Simulation summary

formula & system & method & remark & activation energy for molecular desorption from the Arrhenius equation at 250 °C [eV] & log10 of the molecular desorption rate constant in s⁻¹ at 150 °C & log10 of the molecular desorption rate constant in s⁻¹ at 250 °C & log10 of the molecular desorption rate constant in s⁻¹ at 350 °C \\
\hline
non-crystalline HfO$_{2}$ with 6.7 surface OH groups per square nanometer & tetrakis(dimethylamido)hafnium adsorbed on a full inhibitor layer of benzotriazole (bound by benzotriazole + OH* → C6H4N3* + H2O; 4.2 per nm²), 1.19 nm² surface unit cell & transition-state theory on ωB97M-V//r2SCAN+rVV10 & not checked against measurements; one patch of a glass that a learned potential made; with estimated vibrations & 0.87 & 8.7 & 10.7 & 12.0 \\